Compound; System; Functional; Remark; ΔE above the lowest-energy configuration found for the same film [meV per cation]
Pca2_1 ZrO₂ (101) slab in vacuum (7 cation layers); polar axis c, bare; r²SCAN+rVV10; "not checked against measurements; includes the effect of the field from its faces' net charge; it may have no barrier to the lower form; only metastable"; 28